Simulation summary

Crystal; Symmetry; Case; Theory; Remark; Result
monoclinic ZrO2; P21/c; C on O's site next to C on O's site, charge 0, on the O site with 4 Zr at 2.15 to 2.27 Å and the O site with 3 Zr at 2.05 to 2.16 Å, atom: Zr with 5 O at 2.03 to 2.45 Å and 2 C at 2.16 to 2.21 Å, 2.2 Å from the defect; HSE06 ΔSCF on r²SCAN geometries; such values missed their lab check, which had only other elements; core-level Zr 3d binding-energy shift (relative to the perfect crystal) -1.63 eV
wurtzite AlN; -; zirconium–zirconium defect pair (Zr_Al–Zr_Al), charge -2, atom: Zr with 5 N at 2.10 to 2.64 Å, part of the defect; HSE06 ΔSCF on r²SCAN geometries; "such values missed their lab check, which had only other elements; less sure, as charge may have moved towards the hole"; core-level Zr 3d binding-energy shift (relative to Zr on Al's site at charge +1) -5.10 eV
orthorhombic Hf0.5Zr0.5O2(100)/amorphous SiO2 stack; -; "Zr atom (bonded to 6 O at 2.03 to 2.29 Å and 1 H at 2.15 Å; bonded to the added H; 1.1 Å into the orthorhombic Hf0.5Zr0.5O2 from the interface) at interstitial H (charge -1; 0.4 Å into the amorphous SiO2 from the interface) in a stack"; HSE06 ΔSCF; "atoms' shifts narrowly missed their lab check; one small model of the interface; the alloy is an ordered stand-in"; core-level Zr 3d binding-energy shift (relative to the mean line inside the orthorhombic Hf0.5Zr0.5O2 without the defect) -0.26 eV